Computed values

1. SrPtAl6 (P4/mmm), neutral Pt vacancy, 32-atom cell, from the pure elements: HSE (remark: doubtful: it includes the strain energy of another functional's geometry) defect formation enthalpy ΔHf 4.49 eV
2. Fe2RhPd (P4/mmm), neutral Rh-on-Fe antisite, 32-atom cell, from the pure elements: SevenNet-l3i5 (machine-learned potential) defect formation enthalpy ΔHf 0.65 eV